DFT results

When a freestanding sheet of MgMn2Cl6 (space group C2/m) (2-layer-thick film) is calculated with DFT-LDA (remark: not the ground state), the CBM depth below vacuum is 4.79 eV.
When zinc metasilicate(11-20) surface (space group R3m) (6.3 Å thick film) is calculated with GGA-PBEsol, the CBM depth below vacuum is 3.74 eV.
We ran GGA-PBEsol on the (010) surface of KAuSe (space group Cmcm) (4.1 Å film) and found that its CBM depth below vacuum is 1.95 eV.
When SrAuBi(110) surface (space group F-43m) (7.5 Å thick film) is calculated with HSE06 hybrid DFT, the CBM depth below vacuum is 3.32 eV.
We ran DFT-LDA on a freestanding sheet of Hf2TiSe6 (space group P-31m) (1L) and found that its CBM depth below vacuum is 5.47 eV.
We ran HSE06 hybrid DFT on a Sn_S^× center (next to 3 Sn) in a sheet of Sn2PtS6 (supercell of 27 atoms) (remark: doubtful) and found that its CBM depth below vacuum is 5.29 eV.
We ran DFT-LDA on a (100) slab of indium(III) phosphide (~14 Å thick) and found that its CBM depth below vacuum is 4.53 eV.
When PoGa2Se4(101) surface (space group I4/m) (9.7 Å thick film) is calculated with revTPSS, the CBM depth below vacuum is 4.17 eV.
We ran DFT-LDA on the (110) surface of CsKSiH6 (space group F-43m) (11.4 Å film) and found that its CBM depth below vacuum is 2.46 eV.
When Ba2Pd6SiAs(10-10) surface (space group R-3m) (7.7 Å thick film) is calculated with r2SCAN meta-GGA, the CBM depth below vacuum is 3.38 eV.
When a sheet of Bi3Sb3S4Te5 (space group P1) (1 layer) is calculated with DFT-LDA (remark: doubtful), the CBM depth below vacuum is 4.60 eV.
When a freestanding sheet of YHBrI (space group R3m) (3-layer-thick film) is calculated with TASK (remark: doubtful), the CBM depth below vacuum is 2.67 eV.